Calculations on a surface Zr atom (bonded to 5 O, and to O of the adsorbate; 1.2 Å below the adsorbate-free surface's top heavy atom) beside intact adsorbed CF3COOH on hydroxylated monoclinic ZrO2(-111), with 4.5 bridging OH per nm² (coverage 0.75 per nm²) with r2SCAN ΔSCF on r2SCAN+rVV10 geometries (remark: its lab check passed, but had no case like this; its calibration, in a metal, may not carry over; at best metastable, as a reacted form is lower; a bond of the surface opens; less sure for a transition metal in a compound) yield a Zr 3d5/2 BE (vs. E_vac of the adsorbate-free surface, one-point calibration to experiment) of 186.43 eV.